DFT results

NiOsSb4 (C2/m) | the RPA on formation and cohesion (on r2SCAN's orbitals) | ΔE_f^RPA -0.14 eV/atom | RPA atomization energy per atom 4.11 eV/atom
ZrSi2O6 (C2/c) | a fit to the RPA's screening (on r2SCAN's bands) | inverse screening radius 1.37 Å⁻¹